Q: What does r²SCAN give for PN2H (space group P2/c)?
A: The rms displacement at 298 K (P, a) is 0.063 Å, the rms displacement at 298 K (P, b) is 0.060 Å, the rms displacement at 298 K (P, c) is 0.061 Å, the rms displacement at 298 K (N, a) is 0.078 Å, the rms displacement at 298 K (N, b) is 0.080 Å and the rms displacement at 298 K (N, c) is 0.085 Å.

Q: What does r²SCAN give for Be2CaGe2 (space group P4/nmm)?
A: The resistivity at 300 K is 12.0 μΩ cm.

Q: What does r²SCAN give for ZnCo2S4 (space group Fd-3m)?
A: The highest phonon frequency is 419 cm-1, the mean phonon frequency is 275 cm-1, the Debye temperature of the mean phonon frequency is 528 K, the widest phonon gap is 0 cm-1, the zero point energy is 51.1 meV/atom and the isochoric specific heat at 298 K is 0.479 J/(g K).

Q: What does r²SCAN give for HgCu2GeSeS3 (space group Cm)?
A: The mean on site force constant (Cu) is 59 N/m, the mean on site force constant (Hg) is 65 N/m, the mean on site force constant (Ge) is 212 N/m, the mean on site force constant (Se) is 135 N/m and the mean on site force constant (S) is 140 N/m.